formula  case  method  remark  core-level Rh 3d5/2 binding energy (from the Fermi level, calibrated to one measured line) [eV]  core-level Rh 3d5/2 binding-energy shift (relative to the substrate's own line) [eV]
pristine rhodium (111) substrate  surface Rh atom (bonded to H and 9 Rh, and to Si of the adsorbate; 0.1 Å above the adsorbate-free surface's top heavy atom) beside reacted SiH2 (split into SiH (on Rh) and H (on Rh)), coverage 1.01 × 10¹⁴ cm⁻²  RPBE ΔSCF on r2SCAN+rVV10 geometries  its lab check passed, but had no case like this; other products may be lower  307.00  -0.22